Q: What does PBE0-D3(BJ)//ωB97X-D3(BJ) give for the gas-phase dissociative electron attachment e⁻ + RuH(iPr-amd)(CO)2 → Ru(iPr-amd)(CO)2⁻ + H (iPr-amd: N,N'-diisopropylacetamidinato) (remark: not checked against measurements)?
A: The thermochemical onset at 0 K is 1.07 eV.

Task: estimate the LAK with a full core hole on r2SCAN geometries result for an O atom (of a hydroxyl; neighbours In at 2.10 Å (which has 5 O), In at 2.20 Å (6 O); H at 1.008 Å; 1.01 Å from the defect) at interstitial H (charge +1; as a hydroxyl; nearest metals Zn at 2.5 Å, In at 2.6 Å, In at 2.7 Å, Zn at 2.9 Å and In at 3.1 Å) in amorphous phase of In-Ga-Zn-O with 2:1:2 cation stoichiometry (1 eV broadening, energy scale calibrated to ZnO's measured peak) (remark: such values missed their lab check; a learned potential made the glass).
Answer: O K-edge absorption onset at a cross section of 0.25 Mb 532.50 eV, O K-edge XAS centroid (528–548 eV) 539.37 eV, X-ray absorption peak energy E_p (O K edge, 1st of 2 peaks) 533.6 eV and position of the 2nd of 2 oxygen K-edge absorption peaks 540.1 eV

Q: What does r2SCAN+rVV10 give for an I atom (bonded to Ti of the surface) of the adsorbed product of the step SiH2I2 → SiH2I* + I* on clean TiN(100) (coverage 0.86 per nm²) (remark: the program warned about the relaxation's electronic state; the product may have lower forms)?
A: The I–Ti bond length to the surface is 2.78 angstrom and the height h above the top non-H atom of the adsorbate-free slab is 2.8 angstrom.

Q: What does PBEsol on HSE06 geometries give for the Sc–Ta complex (Sc_{Hf}–Ta_{Hf}) in HfZrO4 (space group Pc, monoclinic) (polar orthorhombic phase, Hf and Zr in alternate (001) planes, charge -1, spin 1/2, about C1 symmetry, nucleus: Sc with 7 O at 2.07 to 2.39 Å, part of the defect, 3.52 Å from the atom with the most spin)?
A: The Voronoi atomic spin population ρ is 0.003 electrons.

Task: estimate the r2SCAN result for a Zn atom (bonded to 4 O and 1 H; to 4 O without the defect; 1.87 Å from the defect) at an O vacancy holding one H (charge -1; as H on metal; the missing O was bonded to 2 Ga and 1 Zn; nearest metals Ga at 1.7 Å, Zn at 1.9 Å, Ga at 2.5 Å, Zn at 3.2 Å and Ga at 3.3 Å) in amorphous phase of In-Ga-Zn-O with 1:3:6 cation stoichiometry (remark: not checked against measurements; a learned potential made the glass; it may ionize in a larger cell; metals trap two of the electrons, and in HSE06 such forms are almost never as stable as charge +1; without the cell's charged background, about 0.2 eV higher per unit of positive charge; with the core hole its sign may differ).
Answer: initial-state contribution to the Zn 1s binding energy shift from the average over Zn atoms in the defect-free film -0.18 eV and Zn 1s binding energy shift in the initial-state approximation, relative to the same atom without the defect -0.04 eV

Task: estimate the LAK on r2SCAN geometries result for an In atom (bonded to 7 O; to 6 O without the defect; 3.79 Å from the defect) at an O vacancy holding one H (charge -1; as H on metal; the missing O was bonded to 2 In and 2 Ga; nearest metals Ga at 1.8 Å, In at 2.3 Å, In at 2.6 Å, Ga at 3.4 Å and Ga at 3.5 Å) in a-InGaO (In:Ga = 3:1) (remark: such values missed their lab check, which had only other elements; a learned potential made the glass; the structure isn't a minimum in HSE06; it may ionize in a larger cell; metals trap two of the electrons, and in HSE06 such forms are almost never as stable as charge +1; includes a lasting rearrangement of the glass).
Answer: ¹¹⁵In NMR quadrupolar coupling parameter C_Q -300 MHz

Task: estimate the LAK on r2SCAN geometries result for an O atom (bonded to 4 In at 2.12 to 2.28 Å) in amorphous phase of In-Ga-Zn-O with 5:1:3 cation stoichiometry (defect-free, quenched sample 6) (remark: such values missed their lab check; a learned potential made the glass).
Answer: ¹⁷O C_Q 1.92 MHz

Task: estimate the RPBE ΔSCF on r2SCAN+rVV10 geometries result for a surface Ni atom (bonded to 4 Si, and to I and Hf of the adsorbate; 0.2 Å above the adsorbate-free surface's top heavy atom) beside reacted HfI4 (split into HfI2 (on Ni and Si), I (on Ni) and I (on Si)) on clean NiSi(010) surface (indexed in Pnma with b as the shortest axis) (coverage 0.89 per nm²) (remark: its lab check passed, but had no case like this; the thin slab distorts; the surface is metastable, as it has a lower form; its calibration, in a metal, may not carry over; other products may be lower).
Answer: Ni 2p3/2 binding energy (referenced to the Fermi level, calibrated to one measured line) 852.99 eV

Q: What does PBEsol on HSE06 geometries give for the Ga–Mn complex (Ga_{Si}–Mn_{i}) in diamond cubic Si (charge 0, spin 2, about Cs symmetry, nucleus: Si with 3 Si at 2.34 to 2.39 Å, 1 Ga at 2.45 Å and 1 Mn at 2.77 Å, 2.77 Å from the atom with the most spin)?
A: The Voronoi atomic spin population ρ is 0.040 electrons.

Task: estimate the r2SCAN result for Nb at the Rh Σ11 (113) symmetric tilt GB with [1-10] tilt axis (fcc) (one solute atom per 0.84 nm²) (remark: not checked against measurements).
Answer: surface binding energy of the solute relative to a substitutional site in bulk Rh, negative for binding, for the site inherited from the cleaved boundary -0.06 eV

Q: What does r2SCAN give for an In atom (bonded to 5 O; 3.51 Å from the defect) at interstitial H (charge +1; as a hydroxyl; nearest metals Zn at 2.3 Å, Zn at 2.4 Å, Ga at 2.8 Å, Zn at 3.1 Å and Ga at 3.2 Å) in amorphous phase of In-Ga-Zn-O with 1:1:2 cation stoichiometry (remark: not checked against measurements; a learned potential made the glass; without the cell's charged background, about 0.2 eV higher per unit of positive charge; with the core hole its sign may differ)?
A: The initial-state contribution to the In 1s binding energy shift from the average over In atoms in the defect-free film is 0.62 eV and the In 1s binding energy shift in the initial-state approximation, relative to the same atom without the defect is -0.02 eV.

Task: estimate the r2SCAN result for a Ga atom (bonded to 4 O; 3.81 Å from the defect) at interstitial H (charge -1; as a hydroxyl; nearest metals Ga at 2.4 Å, Ga at 2.4 Å, Ga at 2.6 Å, Ga at 2.9 Å and Ga at 3.0 Å) in amorphous Ga-Zn oxide (Ga:Zn = 2:1) (remark: not checked against measurements; a learned potential made the glass; metals trap two of the electrons; includes a lasting rearrangement of the glass; without the cell's charged background, about 0.2 eV higher per unit of positive charge; with the core hole its sign may differ).
Answer: initial-state contribution to the Ga 1s binding energy shift from the average over Ga atoms in the defect-free film 0.00 eV and Ga 1s binding energy shift in the initial-state approximation, relative to the same atom without the defect -0.24 eV